Calculated properties

Calculations on a V<sub>Si</sub><sup>0</sup> center (site 1 of 2) in GeSi<sub>3</sub>O<sub>8</sub> (P-4, No. 81) (24-atom supercell) with PBE yield a net spin magnetic moment per cell of 4 μ_B and a largest single-site spin moment (m<sub>max</sub>) of 0.885 μ_B. Calculations on an In<sub>P</sub><sup>0</sup> center (next to 1 Ga and 3 In) in CuPt-ordered InGaP<sub>2</sub> (R3m, No. 160) (28-atom supercell) with PBE yield a net spin magnetic moment per cell of 0.000 μ_B and a largest single-site spin moment (m<sub>max</sub>) of 0.000 μ_B. Calculations on an Al<sub>Si</sub> center in YScSi<sub>2</sub>O<sub>7</sub> (C2, No. 5) (1 of 6 replaced) with r2SCAN yield a net spin magnetic moment per cell of 1 μ_B and a largest single-site spin moment (m<sub>max</sub>) of 0.543 μ_B. With AM05+U, we obtain for a V<sub>Zn</sub><sup>0</sup> center in MgZnO<sub>2</sub> (P3m1, No. 156) (36-atom supercell) a net spin magnetic moment per cell of 2 μ_B and a largest single-site spin moment (m<sub>max</sub>) of 0.287 μ_B.